With PET-MAD-S 1.6 (machine-learned potential), we obtain for the (1 0 0) face of Ti-W compound TiW₂ (space group No. 12) (d_slab = 11.8 Å) a surface energy per unit area of 3.32 J/m2.